When Al1 Cu7 Zn4 (P1̄, triclinic) is calculated with r²SCAN, the cell volume per atom is 12 Å^3/atom.